Simulation summary

| compound | system | functional | remark | segregation energy from the same sort of site in bulk CuAl2 (negative if bound) (most stable site) [eV] |
|---|---|---|---|---|
| Mg_Cu substitution at the (101)[010] STGB in θ-CuAl2 | solute coverage of 1.08 nm⁻² | DFT (r2SCAN) | not checked against measurements; a lower structure of the clean boundary exists | -0.36 |